Calculated properties

We ran r²SCAN on Ti2NbIn [Cmmm] and found that its average DOS within approximately ±0.4 eV of the Fermi level is 1.021 states/eV per atom.
When NiPt2Cu2Ga [P2/m] is calculated with WC, the average DOS within approximately ±0.4 eV of the Fermi level is 0.536 states/eV per atom.